At the rev-vdW-DF2 level, SiH3 adsorbed on Ni/Si-terminated NiSi(111) precovered with 0.6 iPr-dad per nm² (1.54 nm² cell, iPr-dad: 1,4-diisopropyl-1,4-diazabutadiene) (remark: this method missed its lab check on clean surfaces) shows a formation energy (against SiH4(g) and H2(g)) of -0.92 eV. At the LDA level, CaTiO₃ (perovskite) ((001) film at +3% biaxial strain, space group Pmn21, pseudocubic axes a ≤ b, single domain at 0 K and fixed strain) (remark: the same calculation in r2SCAN+rVV10 missed its lab check; the cell is polar, so this may be a frozen ferroelectric's response; r2SCAN+rVV10 overestimates undoped CaTiO3's permittivity) shows a mean static permittivity of 52.9, a static permittivity normal to the film of 54.2, a static permittivity along a of 52.3, a static permittivity along b of 52.3 and a static permittivity along c of 54.2. According to r²SCAN, an O atom (bonded to 3 In; 3.85 Å from the defect) at interstitial H (charge +1; as a hydroxyl; nearest metals In at 2.5 Å, In at 2.6 Å, In at 2.7 Å, In at 2.8 Å and In at 3.0 Å) in a-In₂O₃ (remark: such values missed their lab check; a learned potential made the glass; the sign means little, as η is near 1) has a quadrupole coupling C_Q of ¹⁷O of 4.14 MHz and a field-gradient asymmetry η of 0.93. According to HSE06 (partly with r2SCAN force constants) + T-matrix and Boltzmann transport, H at the As position (H_As) in zinc-blende GaAs (q = +2, H relaxed off-site, no electron–phonon scattering) (remark: the same calculation in r2SCAN missed its lab check on dopants that give free carriers; the defect's scattering is probably a little low; rough, as an atom is too loosely held to be harmonic) has a lattice thermal conductivity at 300 K (1e17 defects/cm³) of 46.0 W/(m K), a lattice thermal conductivity at 300 K (1e18 defects/cm³) of 44.1 W/(m K), a lattice thermal conductivity at 300 K (1e19 defects/cm³) of 33.5 W/(m K), a lattice thermal conductivity at 300 K (1e20 defects/cm³) of 15.0 W/(m K) and a lattice thermal conductivity at 300 K (1e21 defects/cm³) of 4.82 W/(m K). According to r2SCAN-D4/SMD//B3LYP-D4, the aqueous oxidation of the Si-H bond of Si(AsH2)(SiH3)(OH)-H (a cluster model of silicon with arsenic) by HO2⁻ (microsolvated by 3 additional H2O, c(etchant) = 1 mol/L, oxidation in multiple steps) (remark: this method missed its lab check) has a Gibbs energy of the reactant complex relative to the separated reactants (25 °C) of -17.8 kJ/mol, a Gibbs energy of the first transition state relative to the separated reactants (Si-O forms, 25 °C) of 15.6 kJ/mol, a Gibbs energy of the intermediate relative to the separated reactants (adduct, 25 °C) of -12.6 kJ/mol, a Gibbs energy of the second transition state relative to the separated reactants (H-O forms, Si-H breaks and O-O breaks, 25 °C) of 13.4 kJ/mol and a Gibbs energy of the product complex relative to the separated reactants (25 °C) of -452.8 kJ/mol. According to PBEsol, a Cu monovacancy (V_Cu) in AlCu₃ (space group Pmmn) (a < b setting) (remark: the same calculation in r2SCAN missed its lab check on diffusion in compounds) has an effective formation energy (stoichiometric crystal at 300 °C) of 1.03 eV. At the r2SCAN+rVV10 level, Mo(CO)6 adsorbed on Si(111), with one CH3 on each top Si atom (coverage 0.87 per nm², intact) shows a shortest nonbonded distance from adsorbate O to surface H of 2.74 Å. According to G₀W₀@r2SCAN + r2SCAN+rVV10 relaxation energies, Zn at the W position (Zn_W) in tungstenite (WS₂) (space group P6₃/mmc) (remark: a lower state may be missing; not converged with the cell's size; not checked against measurements) has a transition level above valence band (0/-1) of 0.28 eV. At the RPBE//rev-vdW-DF2 level, NH₃* → NH₂* + H* on ethylbenzene-precovered Ru(0001) (1.3 molecules/nm²) (1.59 nm² cell, PhEt: ethylbenzene) (remark: the clean surface's cell may differ in width) shows an energy of the transition state less that on the clean surface, both relative to the gas of 0.52 eV. According to PBEsol, polar orthorhombic (Pca21) Hf0.5Zr0.5O2 with Er on 6.25% of the cation sites and compensating vacancies on 1.56% of the O sites ((111) film at 0% biaxial strain, one quasi-random Hf15Zr15Er2O63 cell) (remark: not checked against measurements; 4f levels left out) has a calculated band gap (counting any defect levels) of 3.4 eV. At the PBE0-D3(BJ) level, gaseous V(NtBu)(OtBu)3 shows a dipole moment of 2.54 D, a HOMO energy of -7.13 eV, a calculated HOMO-LUMO gap of 6.26 eV, a zero-point energy of 1327.2 kJ/mol, a standard entropy at 298 K of 738 J/(mol K) and a harmonic wavenumber of the strongest infrared band of 1034 cm-1. According to DD-r2SCAN, a Ru interstitial (Ruᵢ) in 4H-SiC (lowest formation energy configuration for each q) (remark: not checked against measurements) has a relaxation volume (charge +1, Fermi level at the valence band top) of 13.2 Å³, a relaxation volume (charge +1, Fermi level at the conduction band bottom) of 13.7 Å³, a slope of the formation energy with tensile biaxial strain in the (001) plane (charge +1, Fermi level at the valence band top) of -445 meV/%, a slope of the formation energy with tensile strain under uniaxial stress along [100] (charge +1, Fermi level at the valence band top, minimum over orientations) of -197 meV/% and a slope of the formation energy with tensile strain under uniaxial stress along [100] (charge +1, Fermi level at the valence band top, maximum over orientations) of -138 meV/%.